Simulation summary

trigonal InAl3As4 [P3m1], (11-20) face, 4.1 Å film
functional: HSE06 hybrid DFT
mean distance to the nearest neighbour: 2.420 Å
distance between the film's outermost nuclei: 2.823 Å
shortest distance between two atoms: 2.390 Å